La2AgCuO2Te2 in P-4m2 by r²SCAN -> vibrational free energy (50 K) 29 meV/atom, vibrational free energy (100 K) 22 meV/atom, vibrational free energy (200 K) -2 meV/atom, vibrational free energy (298 K) -38 meV/atom, vibrational free energy (600 K) -189 meV/atom, vibrational free energy (1000 K) -449 meV/atom
BaPd2S4 in P21/m by r²SCAN -> vibrational free energy (50 K) 38 meV/atom, vibrational free energy (100 K) 34 meV/atom, vibrational free energy (200 K) 16 meV/atom, vibrational free energy (298 K) -12 meV/atom, vibrational free energy (600 K) -139 meV/atom, vibrational free energy (1000 K) -366 meV/atom
hexagonal TaSi$_{2}$ by r²SCAN -> vibrational free energy (50 K) 48 meV/atom, vibrational free energy (100 K) 47 meV/atom, vibrational free energy (200 K) 37 meV/atom, vibrational free energy (298 K) 17 meV/atom, vibrational free energy (600 K) -83 meV/atom, vibrational free energy (1000 K) -273 meV/atom
Al$_{3}$Sn(BO$_{3}$)$_{4}$ in R32 by r²SCAN -> vibrational free energy (50 K) 106 meV/atom, vibrational free energy (100 K) 106 meV/atom, vibrational free energy (200 K) 101 meV/atom, vibrational free energy (298 K) 91 meV/atom, vibrational free energy (600 K) 33 meV/atom, vibrational free energy (1000 K) -95 meV/atom
antarcticite (CaCl$_{2}$·6H$_{2}$O) by r2SCAN+rVV10 -> vibrational free energy (50 K) 200 meV/atom, vibrational free energy (100 K) 198 meV/atom, vibrational free energy (200 K) 191 meV/atom, vibrational free energy (298 K) 178 meV/atom, vibrational free energy (600 K) 111 meV/atom, vibrational free energy (1000 K) -19 meV/atom
La$_{2}$TeF$_{4}$ in R-3m by r²SCAN -> vibrational free energy (50 K) 36 meV/atom, vibrational free energy (100 K) 33 meV/atom, vibrational free energy (200 K) 16 meV/atom, vibrational free energy (298 K) -12 meV/atom, vibrational free energy (600 K) -138 meV/atom, vibrational free energy (1000 K) -364 meV/atom
Li$_{2}$Mg$_{2}$Si$_{4}$O$_{11}$ in P-1 by r²SCAN -> vibrational free energy (50 K) 91 meV/atom, vibrational free energy (100 K) 91 meV/atom, vibrational free energy (200 K) 84 meV/atom, vibrational free energy (298 K) 73 meV/atom, vibrational free energy (600 K) 4 meV/atom, vibrational free energy (1000 K) -137 meV/atom
NiPtSi$_{2}$ in P2$_{1}$/m by r²SCAN -> vibrational free energy (50 K) 42 meV/atom, vibrational free energy (100 K) 40 meV/atom, vibrational free energy (200 K) 26 meV/atom, vibrational free energy (298 K) 3 meV/atom, vibrational free energy (600 K) -110 meV/atom, vibrational free energy (1000 K) -318 meV/atom
CrTiMoO$_{6}$ in P4$_{2}$nm by r2SCAN+U -> vibrational free energy (50 K) 73 meV/atom, vibrational free energy (100 K) 73 meV/atom, vibrational free energy (200 K) 66 meV/atom, vibrational free energy (298 K) 53 meV/atom, vibrational free energy (600 K) -22 meV/atom, vibrational free energy (1000 K) -175 meV/atom
BaPtGe in P2$_{1}$3 by r²SCAN -> vibrational free energy (50 K) 21 meV/atom, vibrational free energy (100 K) 14 meV/atom, vibrational free energy (200 K) -14 meV/atom, vibrational free energy (298 K) -53 meV/atom, vibrational free energy (600 K) -217 meV/atom, vibrational free energy (1000 K) -495 meV/atom
CaAgInF6 in P42nm by r²SCAN -> vibrational free energy (50 K) 42 meV/atom, vibrational free energy (100 K) 38 meV/atom, vibrational free energy (200 K) 20 meV/atom, vibrational free energy (298 K) -6 meV/atom, vibrational free energy (600 K) -129 meV/atom, vibrational free energy (1000 K) -350 meV/atom
BaGeOF4 in Pbcm by r²SCAN -> vibrational free energy (50 K) 57 meV/atom, vibrational free energy (100 K) 54 meV/atom, vibrational free energy (200 K) 42 meV/atom, vibrational free energy (298 K) 22 meV/atom, vibrational free energy (600 K) -78 meV/atom, vibrational free energy (1000 K) -267 meV/atom
Y6Pt13Ga4 in Im-3m by r²SCAN -> vibrational free energy (50 K) 22 meV/atom, vibrational free energy (100 K) 17 meV/atom, vibrational free energy (200 K) -8 meV/atom, vibrational free energy (298 K) -45 meV/atom, vibrational free energy (600 K) -201 meV/atom, vibrational free energy (1000 K) -468 meV/atom
Ba$_{6}$TeSe$_{3}$S$_{2}$ in C2/m by r2SCAN+rVV10 -> vibrational free energy (50 K) 18 meV/atom, vibrational free energy (100 K) 11 meV/atom, vibrational free energy (200 K) -17 meV/atom, vibrational free energy (298 K) -58 meV/atom, vibrational free energy (600 K) -226 meV/atom, vibrational free energy (1000 K) -509 meV/atom
AgFeF$_{5}$ in C2/c by r2SCAN+U -> vibrational free energy (50 K) 47 meV/atom, vibrational free energy (100 K) 45 meV/atom, vibrational free energy (200 K) 30 meV/atom, vibrational free energy (298 K) 6 meV/atom, vibrational free energy (600 K) -106 meV/atom, vibrational free energy (1000 K) -312 meV/atom
MnCoSb in Fm-3m by r²SCAN -> vibrational free energy (50 K) 33 meV/atom, vibrational free energy (100 K) 30 meV/atom, vibrational free energy (200 K) 13 meV/atom, vibrational free energy (298 K) -15 meV/atom, vibrational free energy (600 K) -143 meV/atom, vibrational free energy (1000 K) -372 meV/atom
CaCuTeF in P4/nmm by r²SCAN -> vibrational free energy (50 K) 28 meV/atom, vibrational free energy (100 K) 23 meV/atom, vibrational free energy (200 K) 0.0 meV/atom, vibrational free energy (298 K) -33 meV/atom, vibrational free energy (600 K) -178 meV/atom, vibrational free energy (1000 K) -430 meV/atom
CaB$_{6}$ in Pm-3m by r²SCAN -> vibrational free energy (50 K) 116 meV/atom, vibrational free energy (100 K) 115 meV/atom, vibrational free energy (200 K) 110 meV/atom, vibrational free energy (298 K) 101 meV/atom, vibrational free energy (600 K) 46 meV/atom, vibrational free energy (1000 K) -74 meV/atom
Pt$_{2}$Sc$_{2}$O$_{7}$ in Fd-3m by r²SCAN -> vibrational free energy (50 K) 74 meV/atom, vibrational free energy (100 K) 73 meV/atom, vibrational free energy (200 K) 66 meV/atom, vibrational free energy (298 K) 53 meV/atom, vibrational free energy (600 K) -23 meV/atom, vibrational free energy (1000 K) -179 meV/atom
BiMnO(PO$_{4}$) in P-1 by r2SCAN+U -> vibrational free energy (50 K) 76 meV/atom, vibrational free energy (100 K) 74 meV/atom, vibrational free energy (200 K) 63 meV/atom, vibrational free energy (298 K) 46 meV/atom, vibrational free energy (600 K) -42 meV/atom, vibrational free energy (1000 K) -213 meV/atom
GeSeS in P2$_{1}$/c by r2SCAN+rVV10 -> vibrational free energy (50 K) 36 meV/atom, vibrational free energy (100 K) 31 meV/atom, vibrational free energy (200 K) 12 meV/atom, vibrational free energy (298 K) -18 meV/atom, vibrational free energy (600 K) -150 meV/atom, vibrational free energy (1000 K) -385 meV/atom
Pd7Ga3 in C2/m by r²SCAN -> vibrational free energy (50 K) 25 meV/atom, vibrational free energy (100 K) 21 meV/atom, vibrational free energy (200 K) -1 meV/atom, vibrational free energy (298 K) -35 meV/atom, vibrational free energy (600 K) -181 meV/atom, vibrational free energy (1000 K) -435 meV/atom
AgMg$_{2}$InSe$_{4}$ in Cm by r2SCAN+rVV10 -> vibrational free energy (50 K) 27 meV/atom, vibrational free energy (100 K) 21 meV/atom, vibrational free energy (200 K) -3 meV/atom, vibrational free energy (298 K) -38 meV/atom, vibrational free energy (600 K) -189 meV/atom, vibrational free energy (1000 K) -449 meV/atom
Cu$_{3}$TaTe$_{2}$Se$_{2}$ in Cmm2 by r2SCAN+rVV10 -> vibrational free energy (50 K) 26 meV/atom, vibrational free energy (100 K) 20 meV/atom, vibrational free energy (200 K) -3 meV/atom, vibrational free energy (298 K) -37 meV/atom, vibrational free energy (600 K) -185 meV/atom, vibrational free energy (1000 K) -442 meV/atom
Be$_{2}$SnGeP$_{4}$ in I-4 by r²SCAN -> vibrational free energy (50 K) 59 meV/atom, vibrational free energy (100 K) 58 meV/atom, vibrational free energy (200 K) 48 meV/atom, vibrational free energy (298 K) 30 meV/atom, vibrational free energy (600 K) -62 meV/atom, vibrational free energy (1000 K) -240 meV/atom
Ba2MnZn2As2O2 in I4/mmm by r²SCAN -> vibrational free energy (50 K) 31 meV/atom, vibrational free energy (100 K) 27 meV/atom, vibrational free energy (200 K) 7 meV/atom, vibrational free energy (298 K) -24 meV/atom, vibrational free energy (600 K) -160 meV/atom, vibrational free energy (1000 K) -400 meV/atom
Ag$_{2}$SnSe$_{2}$S in Cmc2$_{1}$ by r2SCAN+rVV10 -> vibrational free energy (50 K) 22 meV/atom, vibrational free energy (100 K) 14 meV/atom, vibrational free energy (200 K) -15 meV/atom, vibrational free energy (298 K) -56 meV/atom, vibrational free energy (600 K) -224 meV/atom, vibrational free energy (1000 K) -506 meV/atom
BaZnPF in P4/nmm by r²SCAN -> vibrational free energy (50 K) 32 meV/atom, vibrational free energy (100 K) 28 meV/atom, vibrational free energy (200 K) 10 meV/atom, vibrational free energy (298 K) -20 meV/atom, vibrational free energy (600 K) -153 meV/atom, vibrational free energy (1000 K) -388 meV/atom
Hf3O3N2 in Cmcm by r²SCAN -> vibrational free energy (50 K) 68 meV/atom, vibrational free energy (100 K) 66 meV/atom, vibrational free energy (200 K) 57 meV/atom, vibrational free energy (298 K) 40 meV/atom, vibrational free energy (600 K) -47 meV/atom, vibrational free energy (1000 K) -218 meV/atom
MgMn$_{2}$SnO$_{6}$ in R3 by r2SCAN+U -> vibrational free energy (50 K) 68 meV/atom, vibrational free energy (100 K) 67 meV/atom, vibrational free energy (200 K) 61 meV/atom, vibrational free energy (298 K) 47 meV/atom, vibrational free energy (600 K) -32 meV/atom, vibrational free energy (1000 K) -191 meV/atom
wurtz-stannite Cu$_{2}$MgSiSe$_{4}$ by r²SCAN -> vibrational free energy (50 K) 33 meV/atom, vibrational free energy (100 K) 28 meV/atom, vibrational free energy (200 K) 8 meV/atom, vibrational free energy (298 K) -22 meV/atom, vibrational free energy (600 K) -158 meV/atom, vibrational free energy (1000 K) -397 meV/atom
CaMg2N2 in P-3m1 by r²SCAN -> vibrational free energy (50 K) 65 meV/atom, vibrational free energy (100 K) 64 meV/atom, vibrational free energy (200 K) 58 meV/atom, vibrational free energy (298 K) 43 meV/atom, vibrational free energy (600 K) -36 meV/atom, vibrational free energy (1000 K) -198 meV/atom